First-principles data

| Crystal | Symmetry | System | Method | Seebeck coefficient S at 900 K and zero doping for a scattering rate proportional to the density of states [μV K⁻¹] |
|---|---|---|---|---|
| Pb2SeS | R-3m | temperature: 900, bands: hse06 | Boltzmann transport with scattering in proportion to the density of states (r²SCAN's bands fitted to HSE06's, with spin-orbit coupling) | -18 |
| MgBi2Te4 | R-3m | temperature: 900, bands: hse06 | Boltzmann transport with scattering in proportion to the density of states (r²SCAN's bands fitted to HSE06's, with spin-orbit coupling) | -113 |
| BiSb3Te6 | R3m | temperature: 900, bands: hse06 | Boltzmann transport with scattering in proportion to the density of states (r²SCAN's bands fitted to HSE06's, with spin-orbit coupling) | -78 |